{"formula": "stannite-type CuZn2InSe4", "case": "Cu-on-Zn antisite", "xc": "r2SCAN with HSE06 band edges", "acceptor ionization energy (-/0) [eV]": 0.68, "(-/0) acceptor level below the conduction band [eV]": 0.76}
{"formula": "monoclinic HfO2", "case": "Al substituting for Hf", "xc": "HSE06 hybrid DFT", "remark": "shallow levels aren't counted", "lowest charge at which the defect is stable [e]": -1}